DFT results

Q: What does hybrid DFT (HSE06) give for the Zn_Al defect (site 1 of 3) in GaAl3N2As2 (Pm, #6) (1 in 12) (remark: doubtful: it includes the strain energy of another functional's geometry)?
A: The ΔE_sub is 1.22 eV.

Task: estimate the OFR2 result for the Zr_Ti defect in Ti2GaN (P63/mmc, #194) (1 in 16) (remark: doubtful: it includes the strain energy of another functional's geometry).
Answer: ΔE_sub 0.44 eV

Q: What does DFT-PBEsol give for the Al_Cr defect in CrWN2 (Cm, #8) (1 in 8)?
A: The ΔE_sub is -0.78 eV.

Q: What does r²SCAN+rVV10 give for the Nb_Hf defect in Hf4InSn (P4/mcc, #124) (1 in 16) (remark: doubtful: it includes the strain energy of another functional's geometry)?
A: The ΔE_sub is 0.36 eV.